TiN (space group Fm-3m), [010]-oriented step edge on the (100) face, unreconstructed, one layer high, from the vicinal (501) surface with terraces 10.5 Å wide
functional: RPBE on rescaled PBEsol geometries
remark: rough, as it depends on the slab's thickness; such dipoles came out smaller than the few measured ones
step dipole per period along the edge (positive values lower the work function): -0.001 D

single gas-phase pair of neutral Mn and Ir atoms, lowest electronic state found, head-on collision, by centre-of-mass energy
functional: scalar-relativistic r2SCAN
remark: not checked against measurements
minimum approach distance at an energy of 300 eV: 0.852 angstrom
minimum approach distance at an energy of 1000 eV: 0.643 angstrom
minimum approach distance at an energy of 3000 eV: 0.4651 angstrom

isolated slab with 8 metal-atom layers built from bulk P42/nmc HfO₂ in the (100) orientation, indexed on a 3.6 × 3.6 × 5.2 Å cell, with 1 NH3 taken up on each face per 37 Å² cell
functional: r2SCAN+rVV10
remark: not checked against measurements; it may have no barrier to the lower form; sensitive to the arrangement of H; only metastable; the k-mesh can miss a band edge
E_vac − E_VBM averaged over both surfaces: 5.74 eV
EA (average of both surfaces): 1.46 eV
theoretical Eg (counting any surface states): 4.3 eV

Nb (space group Im-3m), interstitial Co atom (Coᵢ)
functional: RPBE on r2SCAN geometries
remark: not checked against measurements
solution energy of Co relative to bulk Co: 1.97 eV

single Ta atom on freestanding pristine monolayer 1H-MoS₂
functional: r2SCAN+rVV10
remark: this method missed its lab check; a lower state that displaces an atom of the sheet isn't counted
Eb at the lowest-energy site, relative to the free atom (positive = bound): 3.36 eV
formation energy at the most stable site, referenced to bulk Ta: 4.95 eV

first transition state in the aqueous cleavage of the Si-O bond of Si(OH)2F-OSiH3 (a cluster model of SiO2) by acid hydrolysis with H3O⁺, 1 further explicit water, etchant at 1 mol/L, associative path; at this point: Si-O forms and H transfer
functional: B3LYP-D4/C-PCM
d(Si–O) for the bond to the leaving group: 1.754 angstrom
magnitude of the unstable-mode frequency: 384 cm^-1
Si-O distance (forming bond): 2.050 angstrom
angle between the incoming and leaving groups at the reaction center: 176 °

amorphous MoO3 with 4.1 OH per nm² (a model of molybdenum's native oxide), reaction O-H* + MoO2(acac)2 → O-MoO(OH)(acac)2* (MoO2(acac)2 = bis(acetylacetonato)dioxomolybdenum), 1.46 nm² cell, gas at 10 Pa
functional: transition-state theory on rev-vdW-DF2//r2SCAN+rVV10
remark: this method missed its lab check on sticking probabilities; an upper limit; from a constrained structure, not a true saddle; one patch of a glass that a learned potential made; with estimated vibrations
log10(k/s⁻¹) from the adsorbed state at 250 °C: 4.0

otherwise clean Si(001)-2×1, band of the scissor of SiH2 bonded to Ge and Si (one mode per cell) at the reacting site before the step SiH2* → SiH* + H* (bridging neighbouring atoms of two dimers in one row (Si and Ge)), 2.4 nm² cell
functional: DFT-PBEsol
remark: not checked against measurements
IR intensity per cell with the field normal to the surface: 42 km/mol

defect complex of an oxygen vacancy and an added sulfur atom near the a-HfO₂/a-InGaZnO₄ heterointerface, 0.8 Å into the amorphous InGaZnO4 from interface 1
functional: HISS
remark: one site in one model; a nearby site is lower; a lower state of another sort isn't counted; includes a wider rearrangement of the stack; a lower structure may be missing; the passivant doesn't stay bonded at the defect; not checked against measurements
sulfur binding energy (positive when bound, relative to the free atom) for EF at the top of the valence band of amorphous InGaZnO₄: 7.99 eV
S binding energy with EF at midgap of a-InGaZnO₄ (free-atom reference, positive = bound): 4.44 eV

SiMe3(NMe2) adsorbed on bare α-quartz SiO2(0001), closed by siloxane bridges, coverage 0.70 per nm², intact
functional: ωB97M-V//r2SCAN+rVV10
remark: not checked against measurements
adsorption energy (negative if bound): -0.59 eV

bare Cu(111) slab, C atom (bonded to 2 O and C) of intact adsorbed EtCOOH, coverage 1.14 per nm²
functional: r2SCAN on r2SCAN+rVV10 geometries
ground-state Bader charge of C: 1.58 e
Bader charge of C with the core hole (hole charge included): 0.35 e
Bader electrons gained by the adsorbate upon core-hole creation (overestimates the charge transfer): 0.92

amorphous In-Ga-Zn oxide (In:Ga:Zn = 1:3:6), Zn atom (bonded to 4 O; 3.59 Å from the defect) at an O vacancy holding two H (charge 0; as two H on metals; the missing O was bonded to 1 Ga and 3 Zn; nearest metals Zn at 2.0 Å, Zn at 2.1 Å, Ga at 2.6 Å, Zn at 2.8 Å and Zn at 3.3 Å)
functional: LAK on r2SCAN geometries
remark: such values missed their lab check; a learned potential made the glass
⁶⁷Zn NQCC (C_Q): 26.9 MHz